| crystal | space group | theory | PDOS(EF) of aluminum 3p orbitals per eV per atom of Al | PDOS(EF) of germanium 4s orbitals per eV per atom of Ge | PDOS(EF) of germanium 4p orbitals per eV per atom of Ge |
|---|---|---|---|---|---|
| Al5Ge | Cmmm, no. 65 | r2SCAN | 0.22 | 0.10 | 0.26 |